DFT results

With PBEsol ΔSCF on r²SCAN+rVV10 geometries, we obtain for a Si atom (in C6H15O3Si; bonded to 3 O, and to O of the surface) of the adsorbed product of the step O-H* + Si(OEt)4 → O-Si(OEt)3* + EtOH on a-SiO2 with OH coverage of 4.1 nm⁻² (surface coverage 0.69 nm⁻²) (remark: not checked against measurements; one small patch, and a learned potential made the glass; the surface is metastable, as it has a lower form; the product may have lower forms) a core-level Si 2p3/2 binding-energy shift (relative to Si bonded to 4 O in gaseous Si(OEt)4) of 0.50 eV.
With PBEsol ΔSCF on r²SCAN+rVV10 geometries, we obtain for a Si atom (bonded to 3 O of the surface) of reacted SiH2 (split into Si (on O) and 2 × H (on Al)) on clean α-Al2O3(0001) slab (surface coverage 0.73 nm⁻²) (remark: not checked against measurements; other products may be lower) a XPS chemical shift of Si 2p3/2 vs. Si bonded to 2 H in SiH2(g) of -2.06 eV.
Calculations on a Si atom (bonded to 2 H and 2 I, and to O of the surface) of intact adsorbed SiH2I2 on amorphous InGaZnO4 with 6.9 OH per nm² (coverage 0.86 per nm²) with r²SCAN ΔSCF on r²SCAN+rVV10 geometries (remark: not checked against measurements; one small patch, and a learned potential made the glass; the surface is metastable, as it has a lower form; at best metastable, as a reacted form is lower) yield a binding-energy shift ΔE_B of the Si 2p3/2 level from that of Si bound to 2 H and 2 I in gaseous SiH2I2 of -1.01 eV, an initial-state ΔBE of Si 2p3/2 (reference: Si bonded to 2 H and 2 I in SiH2I2 vapor) of 0.08 eV and a ΔBE_final(Si 2p3/2) (screening term, vs Si bonded to 2 H and 2 I in gas-phase SiH2I2) of -1.09 eV.